First-principles data

MnCo$_2$As$_2$ (space group No. 164) | r2SCAN | magnetic moment per atom: 1.00 μB/atom
Nb$_2$FeGa$_3$ (space group No. 194), (10-10) slab, 13.1 Å thick layer | SOGGA | magnetic moment per atom: 0.09 μB/atom
Co$_8$Al (space group No. 139) | BLYP | magnetic moment per atom: 1.29 μB/atom
Ir$_5$Co (space group No. 189) | r2SCAN (remark: not the ground state) | magnetic moment per atom: 0.50 μB/atom
SrNiF4 (space group Cmc21), (010) surface, 21.5 Å film | PBEsol (remark: not the ground state) | magnetic moment per atom: 0.33 μB/atom
Fe$_2$PtPdNi$_2$ (space group No. 123) | r2SCAN | magnetic moment per atom: 1.37 μB/atom
Fe$_5$B$_2$ (space group No. 65), (100) slab, 7.2 Å thick layer | r2SCAN | magnetic moment per atom: 1.81 μB/atom
NdPdPb2 (space group Cmcm) | PBEsol | magnetic moment per atom: 0.88 μB/atom
VAlO$_3$ (space group No. 11), (100) slab, 19.6 Å thick layer | HSE06 (remark: not the ground state) | magnetic moment per atom: 0.40 μB/atom
Co2Ni3 (space group I4/mmm), (110) surface, 6.9 Å film | HSEsol (remark: doubtful: the run may have ended in a false, metastable or unconverged electronic or spin state) | magnetic moment per atom: 1.30 μB/atom
Ti$_4$RhCo (space group No. 123) | r2SCAN+rVV10 | magnetic moment per atom: 0.08 μB/atom
SrFeRuO$_6$ (space group No. 149) | r2SCAN0 | magnetic moment per atom: 0.67 μB/atom
B1 neodymium phosphide, (001) slab, 5.8 Å thick layer | HSE06 | magnetic moment per atom: 1.50 μB/atom
GdCr$_2$Si$_2$ (space group No. 139), (100) slab, 3.8 Å thick layer | r2SCAN (remark: doubtful) | magnetic moment per atom: 3.20 μB/atom
K$_2$AgNiBr$_6$ (space group No. 148), (10-10) slab, 4.2 Å thick layer | LDA | magnetic moment per atom: 0.29 μB/atom
VTlF$_2$ (space group No. 166), (11-20) slab, 6.5 Å thick layer | r2SCAN | magnetic moment per atom: 0.76 μB/atom
Mg2ZnNiO4 (space group Pm) | TASK | magnetic moment per atom: 0.25 μB/atom
ScTiNi (space group No. 189), (10-10) slab, 3.6 Å thick layer | MS-B86bl | magnetic moment per atom: 0.40 μB/atom
BaSr$_2$RuO$_5$ (space group No. 44) | HSE06 | magnetic moment per atom: 0.04 μB/atom
Co2Cu5 (space group Immm), (100) surface, 3.7 Å film | LDA | magnetic moment per atom: 0.49 μB/atom
antiperovskite Cr$_3$NAs, (100) slab, 5.3 Å thick layer | r2SCAN+rVV10 (remark: doubtful: the cells may be in different spin or electronic states, so their differences needn't come from the stated change) | magnetic moment per atom: 0.80 μB/atom
Pt$_5$Ni (space group No. 65), (010) slab, 11.6 Å thick layer | HSE06 | magnetic moment per atom: 0.38 μB/atom
NaCl-type AmAs | rVV10 | magnetic moment per atom: 3.01 μB/atom
BaVS$_3$ (barium vanadium sulfide) (space group No. 20), (110) slab, 17.2 Å thick layer | HSE06 | magnetic moment per atom: 0.20 μB/atom
Co$_3$B (tricobalt boride) (space group No. 62) | HSE06 | magnetic moment per atom: 1.24 μB/atom [experiment: saturation moment per atom = 0.84 μB (printed per 3d atom)]
FeRhAl$_2$ (space group No. 123) | PBEsol | magnetic moment per atom: 0.09 μB/atom
Cs$_3$CrF$_6$ (space group No. 225) | vdW-DF | magnetic moment per atom: 0.30 μB/atom
GdHg, thin film exposing the (110) face, thickness ≈ 13 Å, Lu substituted for the outermost Gd | r2SCAN | magnetic moment per atom: 2.41 μB/atom
CoGeO3 (space group C2/c), (001) surface, 4.9 Å film | HSE06 | magnetic moment per atom: 0.60 μB/atom
Al$_2$V$_2$O$_7$ (space group No. 15) | HISS | magnetic moment per atom: 0.18 μB/atom
UAg$_2$Tl$_2$Se$_4$ (space group No. 12), (010) slab, 6.3 Å thick layer | r2SCAN | magnetic moment per atom: 0.07 μB/atom
Ni$_3$Cu (space group No. 12) | vdW-DF2 | magnetic moment per atom: 0.34 μB/atom